1. Nb2Mn3Pt [P63/mmc]: PET-OMat-S (machine-learned potential) bulk modulus 213 GPa
2. CdTiTeO6 [P-31m]: r²SCAN heat of formation -1.75 eV per atom
3. NbCr3C4 [Pm-3m], biaxial ε∥ = -1%, (001) plane: SCAN+rVV10 (remark: doubtful) V/N 9.5 Å³/atom
4. WAl5 [R32], biaxial ε∥ = -1%, (10-10) plane: r²SCAN density of states within about 0.2 eV of the Fermi energy 0.245 states/eV per atom, E(ε) − E(0) 2.936 meV atom⁻¹, average in-plane stress (tensile positive) -3.144 GPa
5. SrLiP [P63/mmc]: PBEsol D_calc 3.222 g/cm^3, average nearest-neighbor distance 2.737 Å, lattice parameter a 4.345 Å, length of lattice vector c 7.915 Å, mean distance d_avg of the 3 nearest atoms from the P site 2.509 Å
6. Pb3Zn2S2Te3 [Imm2]: r²SCAN calculated bandgap energy 0.37 eV
7. KHBr2 [R-3m]: BEEF-vdW (remark: without LO-TO splitting) highest Γ-point phonon frequency 684 cm^-1
8. SrAuAs [P-6m2]: HSE06 V/N 25.1 Å³/atom